First-principles data

hexagonal TaN (P-6m2, no. 187), Br diffusing interstitially, resting state Br_N plus kicked-out N, rate-limiting saddle of three-dimensional migration, CN = 5 N + 5 Ta, off-lattice host N and Ta
functional: r2SCAN
shortest Br-N distance: 2.19 Å
shortest Br-Ta distance: 2.28 Å
distance of Br from the nearest ideal N site (a vacated one): 1.20 Å
distance of Br from the nearest vacated Ta site: 1.2 Å